Simulation summary

Crystal  Case  Functional  Remark  Result
reconstructed variant of F-bearing amorphous SiO₂  one impact of a neutral 5 eV F atom, normally incident, aimed 0.56 Å from F at depth 1.4 Å and 0.92 Å from Si at depth 2.3 Å, substrate temperature 0 K, depths relative to the highest substrate atom, negative above it  r2SCAN molecular dynamics  one trajectory, not a mean; a learned potential made the glass  ΔE_pot at 1.3 fs -0.03 eV; ΔE_pot at 10.1 fs -0.07 eV; ΔE_pot at 19 fs 0.91 eV; ΔE_pot at 23.7 fs 2.27 eV; ΔE_pot at 37.5 fs 0.82 eV; ΔE_pot at 58.8 fs 1.86 eV
fluorinated α-Al2O3(0001), with 5.1 terminal F and 5.1 bridging F per nm²  recoil ejection of AlF from the surface, kick along the outward normal to the group AlF as a whole with ligands that it shared with its neighbours, which has 5 Al-O and 2 F-Al bonds to the surface and whose Al lies 3.24 Å below the highest atom, 1.37 nm² cell at 0 K, one trajectory after a recoil of 33.07 eV  r2SCAN molecular dynamics  -  ΔE_pot at 124.87 fs 20.95 eV; ΔE_pot at 152.17 fs 22.78 eV
monoclinic HfO₂(001), bare and reconstructed  recoil ejection of O from the surface, 13.89 eV O recoil perpendicular to and away from the surface, site 2.13 Å below the outermost atom, 4 O–Hf surface bonds, cell area 1.06 nm², 0 K, one run  r2SCAN molecular dynamics  -  ΔE_pot at 4.23 fs 1.29 eV; ΔE_pot at 8.79 fs 3.44 eV; ΔE_pot at 12.97 fs 4.74 eV; ΔE_pot at 18.6 fs 6.44 eV; ΔE_pot at 25.14 fs 7.69 eV; ΔE_pot at 31.26 fs 8.51 eV
monolayer of MoS2, then modified (S replaced by 2 O: 2.9 per nm²)  recoil ejection of O from the surface, 7.327 eV O recoil perpendicular to and away from the surface, outermost site, 1 O–Mo surface bond, cell area 1.40 nm², 0 K, one run  r2SCAN molecular dynamics  -  ΔE_pot at 6.16 fs 2.63 eV; ΔE_pot at 14.32 fs 4.58 eV; ΔE_pot at 25.3 fs 5.63 eV; ΔE_pot at 39.79 fs 6.25 eV; ΔE_pot at 60.45 fs 6.66 eV
initially bare Mo(110), then modified (added H: 14.3 per nm²)  recoil ejection of MoH from the surface, kick along the outward normal to the group MoH as a whole with ligands that it shared with its neighbours, which has 10 Mo-Mo, 2 Mo-H and 2 H-Mo bonds to the surface and whose Mo lies 1.08 Å below the highest atom, 0.84 nm² cell at 0 K, one trajectory after a recoil of 8.426 eV  r2SCAN molecular dynamics  -  ΔE_pot at 13.99 fs 1.10 eV; ΔE_pot at 27.19 fs 2.31 eV; ΔE_pot at 42 fs 3.39 eV; ΔE_pot at 60.69 fs 4.69 eV; ΔE_pot at 80.46 fs 5.79 eV; ΔE_pot at 109.06 fs 6.90 eV
Br-terminated Si(100)-(2×1) (one Br per dimer atom)  one impact of a neutral 25 eV Kr atom, normal incidence, impact parameter 0.93 Å to Br (2.1 Å above the top) and 0.70 Å to Si (at the top), slab at 0 K, depths below the host's highest atom, negative above it  r2SCAN molecular dynamics  one trajectory, not a mean  ΔE_pot at 1.3 fs -0.02 eV; ΔE_pot at 9.8 fs 0.02 eV; ΔE_pot at 18.4 fs 0.58 eV; ΔE_pot at 27.3 fs 3.89 eV; ΔE_pot at 37.7 fs 10.75 eV; ΔE_pot at 53.6 fs 3.35 eV
Cl/Cu(111) at a coverage of 9.1 atoms/nm²  recoil ejection of Cl from the surface, outermost Cl atom with 3 Cl-Cu bonds to the surface, 3.021 eV recoil along the outward surface normal, 0.66 nm² cell, 0 K, single trajectory  r2SCAN molecular dynamics  -  ΔE_pot at 14.62 fs 0.67 eV; ΔE_pot at 28.21 fs 1.30 eV; ΔE_pot at 48.31 fs 1.82 eV; ΔE_pot at 73.52 fs 2.12 eV; ΔE_pot at 100.31 fs 2.29 eV
F/Ru(0001) at a coverage of 4.0 atoms/nm²  recoil ejection of F from the surface, 4.32 eV F recoil perpendicular to and away from the surface, site 0.01 Å below the outermost atom, 3 F–Ru surface bonds, cell area 0.76 nm², 0 K, one run  r2SCAN molecular dynamics  the fragment may still share charge with the slab where its flight was stopped  ΔE_pot at 8.33 fs 0.79 eV; ΔE_pot at 18.15 fs 1.98 eV; ΔE_pot at 28.22 fs 2.75 eV; ΔE_pot at 43.21 fs 3.24 eV; ΔE_pot at 60.78 fs 3.47 eV